Calculated properties

Si3C2Ge in I-4m2, As substituting for Ge, 1 in 5 by r²SCAN => ΔE_sub -0.19 eV
Ge2SbBiSe5 in P3m1, two-dimensional crystal, 1 layer by GGA-PBEsol (remark: doubtful) => electron affinity 4.79 eV
chalcopyrite CuBS2, (110) face, 3.6 Å film by GGA-PBE => surface energy σ 0.14 J m⁻²
In3AsSb2 in I-4m2, (100) face, 6.8 Å film by GGA-PBEsol => mean nearest-neighbor separation 2.737 angstrom, distance between the top and bottom atomic planes of the slab 5.184 angstrom, minimum interatomic distance 2.638 angstrom
ordered InP0.5As0.5 in R3m, Se_As center, 1 in 7 by GGA-PBE => lattice parameter along the a axis 4.316 angstrom, c-axis lattice parameter 21.11 angstrom, average nearest-neighbor distance at the 4-coordinate dopant site 2.767 angstrom, volume change per atom 1.352 %
ScBi2SbTe6 in Cm, two-dimensional crystal, 2 layers by GGA-PBE => calculated lowest direct band-gap energy E_dir 0.593 eV
Ti4InAlC2 in P-6m2 by GGA-PBE => DOS near E_F (about ±0.4 eV) 0.389 states/eV per atom
ordered TiNCl0.5Br0.5 in Pmm2, two-dimensional crystal, 3 layers by PBE+D3(BJ) (remark: doubtful) => IP 5.57 eV
PbWO4 (lead(II) tungstate) in C2/c by HSE => calculated max. energy gap near E_F 4.181 eV, calculated energy of the lowest unoccupied state relative to the highest occupied state 4.181 eV [experiment: PbWO4 (scheelite, I41/a): band gap 3.9 eV]
ordered W0.25Mo0.75Se0.5Te1.5 in P3m1, Vac_Mo^× center (site 1 of 3), 36-atom cell by rev-vdW-DF2 (remark: doubtful) => total magnetic moment per cell 0.110 μB, largest on-site spin moment 0.010 μB
Ir2AlSi2 in P-3m1 by GGA-PBE => DOS near E_F (about ±0.4 eV) 0.224 states/eV per atom
HfNb3Ti2C6 in C2/m, (100) face, 13.3 Å film by GGA-PBEsol => mean nearest-neighbor separation 2.150 angstrom, distance between the top and bottom atomic planes of the slab 11.19 angstrom, minimum interatomic distance 2.075 angstrom